Computed values

formula, space group, case, functional, result, experiment
NaGeO(AsO4), C2/c, -, PBEsol, ρ_calc 4.65 g/cc, -
α-Cu(IO3)2, -, -, r2SCAN+rVV10, ρ_calc 5.43 g/cc; energy relative to the most stable decomposition products -48 meV per atom; cohesion energy 3.13 eV per atom, "density 5.275 g/cm³ (α, monoclinic)"
Mn2MoO4, Fd-3m, -, r2SCAN, ρ_calc 5.38 g/cc; energy relative to the most stable decomposition products 193 meV per atom; cohesion energy 5.18 eV per atom, -
K4Nb3O8F2, Cmmm, no spin, r2SCAN, ρ_calc 4.23 g/cc; cohesion energy 5.61 eV per atom; N(E_F) 0.179 per eV per atom, -